Computed values

| Crystal | Symmetry | Case | Theory | Calculated band-gap energy [eV] |
|---|---|---|---|---|
| Zr2Ir6B | Fm-3m | (111) surface, 18.6 Å film | HSE06 | 0.0 |
| Au2InSn | Pmmn | (100) surface, 8.5 Å film | HSE06 | 0.0 |
| NaLiBe2As2(11-20) | P-3m1 | t_film = 5.7 Å | HSE06 | 1.8 |
| VCdI4 | C2/m | 2D form, 2-layer slab | HSE12s | 2.7 |